compound, symmetry, functional, calculated smallest direct gap [eV]
monoclinic AlNbO₄, #12, HSE06, 5.374